Computed values

At the SCAN+rVV10 level, a neutral Cu-on-Al antisite (next to 6 Al, 3 Cu and 3 Ni) in NiCuAl3 in P3m1 (30-atom cell, from the pure elements) (remark: doubtful: it includes the strain energy of another functional's geometry) shows a formation energy E_f of 0.79 eV. According to hybrid DFT (HSE06), a neutral Nb-on-Ti antisite (site 1 of 3) in NbTi5Si6 in Immm (24-atom cell, from the pure elements) (remark: doubtful: it includes the strain energy of another functional's geometry) has a formation energy E_f of 0.30 eV.